First-principles data

| Compound | Space group | System | experimental value | Method | Remark | Result |
|---|---|---|---|---|---|---|
| ilmenite-type ZnSnO3 | R-3 | - | - | rigid-ion Morse (force field) | - | volume 11.2 Å³ per atom |
| MnS | R-3m | - | MnS (α, Fm-3m): ordered moment 5 μB (for Mn, low temperature, neutron diffraction) | PBE | - | largest spin moment on one atom 4.081 μB |
| GeBi2SeTe3 | R3m | sheet, 1 layer | - | rev-vdW-DF2 | - | mean distance to the nearest neighbour 2.969 Å; height between the outermost atoms 11.10 Å; lattice constant a 4.236 Å |
| monoclinic MoSeTe | Cm | 2D sheet, 1 layer thick | - | r²SCAN+rVV10 | doubtful: it includes the strain energy of another functional's geometry | cleavage energy 0.26 J/m² |